Computed values

Crystal; Space group; Theory; Result
LiIn5Se4S4; F-43m; HSE06 with spin-orbit coupling; calculated electronic band gap 0.80 eV
Mn2Fe7Si3; P3m1; r2SCAN; ΔHf -0.20 eV per atom